First-principles data

InGaZnO4 quenched into the amorphous state at 270 K ps⁻¹, O atom (bonded to 1 In and 2 Ga at 1.82 to 2.17 Å), defect-free quenched configuration #6 / r2SCAN with semicore states (remark: such values missed their lab check; a learned potential made the glass) / ¹⁷O quadrupole coupling constant (C_Q) 4.81 MHz